LuTaO4 in Cmc21, no. 36 (uniaxial [001] strain of +3%) was studied in DFT-PBEsol, where its directional harmonic mean hole mass ⟨1/m_h*⟩⁻¹ equals 1.996 mₑ, its ΔE vs. the undeformed cell equals 7.207 meV atom⁻¹ and its uniaxial stress σ (positive in tension) equals 6.114 GPa.

pyrite-type SiN2 (biaxially strained by +2.4% in the (001) plane) was studied in GFN1-xTB (tight binding) (remark: doubtful), where its directional harmonic mean hole mass ⟨1/m_h*⟩⁻¹ equals 1.197 mₑ.

Within DFT (r2SCAN), AgLi2AcBi2 in P-3m1, no. 164 is found to have a directional harmonic mean hole mass ⟨1/m_h*⟩⁻¹ of 0.241 mₑ.

Within r2SCAN+D3(BJ), C9H3Cl2NO2S in C2/c, no. 15 (remark: doubtful) is found to have a directional harmonic mean hole mass ⟨1/m_h*⟩⁻¹ of 5.565 mₑ.

Within r2SCAN+rVV10, NaBiAg2Cl6 in R3, no. 146 (under 6 GPa) (remark: doubtful) is found to have a directional harmonic mean hole mass ⟨1/m_h*⟩⁻¹ of 3.829 mₑ.

Within rVV10, C8H10BrNO in P-1, no. 2 (remark: doubtful) is found to have a directional harmonic mean hole mass ⟨1/m_h*⟩⁻¹ of 6.004 mₑ.

Within SCAN, ordered Cs0.5K0.5HBr2 in I422, no. 97 (remark: doubtful) is found to have a directional harmonic mean hole mass ⟨1/m_h*⟩⁻¹ of 1.133 mₑ.

Within DFT-PBEsol, K3NaAg2SbBi in P1, no. 1 is found to have a directional harmonic mean hole mass ⟨1/m_h*⟩⁻¹ of 0.971 mₑ and a ΔE relative to the Pm ordered structure (48% unlike pairs) of 1.265 meV atom⁻¹.

alpha-PbO2-type SnO2 in Pbcn (-4.5% biaxial strain in the (100) plane, other dimensions held) was studied in optB88-vdW, where its directional harmonic mean hole mass ⟨1/m_h*⟩⁻¹ equals 1.477 mₑ.

As2S3 in P-1, no. 2 (biaxially strained by +1% in the (001) plane) was studied in rev-vdW-DF2, where its directional harmonic mean hole mass ⟨1/m_h*⟩⁻¹ equals 1.260 mₑ, its ΔE vs. the undeformed cell equals 0.673 meV atom⁻¹ and its mean biaxial stress (tension positive) equals 0.521 GPa.

Ga4P3Bi in I-42m, no. 121 was studied in DFT (LDA), where its directional harmonic mean hole mass ⟨1/m_h*⟩⁻¹ equals 0.111 mₑ.

ordered In0.5Ga0.5Se in P3m1, no. 156 was studied in DFT (LDA) (remark: doubtful: the gap is so narrow that the bands may be inverted), where its directional harmonic mean hole mass ⟨1/m_h*⟩⁻¹ equals 0.076 mₑ.

ordered PbZnSe1.75Te0.25 in P3m1, no. 156 was studied in BLYP, where its directional harmonic mean hole mass ⟨1/m_h*⟩⁻¹ equals 1.235 mₑ.

Within r2SCAN+D3(BJ), ordered In0.5Ga0.5Se0.875Te0.125 in P3m1, no. 156 is found to have a directional harmonic mean hole mass ⟨1/m_h*⟩⁻¹ of 0.230 mₑ.

Within GLLB-SC, SrCaSnPbTe4 in P2/m, no. 10 is found to have a directional harmonic mean hole mass ⟨1/m_h*⟩⁻¹ of 0.367 mₑ.

Within SOGGA, Rn in P63/mmc is found to have a directional harmonic mean hole mass ⟨1/m_h*⟩⁻¹ of 1.705 mₑ.